CuHfSn (P6<sub>3</sub>mc, hexagonal)
functional: PBEsol
c-axis resistivity–mean free path product: 11.90 10⁻¹⁶ Ω m²

RbBaP (F-43m, cubic)
functional: SCAN0
calculated minimum direct band gap: 2.604 eV

Mg<sub>3</sub>La<sub>3</sub>Sc<sub>3</sub>Cd<sub>2</sub>In (Imm2, orthorhombic)
functional: MACE-MPA-0 (machine-learned potential)
polycrystalline shear wave velocity: 2.066 km s⁻¹
Debye characteristic temperature from elastic data: 230.1 K

Ga<sub>2</sub>GeS (I-42d, tetragonal)
functional: r2SCAN
V/N: 22 Å³/atom

Mg3ZnO4 (Pm-3m), -1.5% uniaxial strain along [111]
functional: HSE06
calculated minimum direct band gap: 5.306 eV

ordered Rb<sub>0.25</sub>K<sub>0.75</sub>BrF (Amm2, orthorhombic)
functional: HSE06
effective mass of electrons: 1.13 m₀

ordered Ca<sub>0.5</sub>Sr<sub>0.5</sub>SbAs (Pm, monoclinic)
functional: PBEsol
ΔE<sub>f</sub>: -0.7 eV atom⁻¹

CsVN<sub>2</sub> (Fd-3m, cubic)
functional: rev-vdW-DF2
ΔE<sub>f</sub>: -0.9 eV atom⁻¹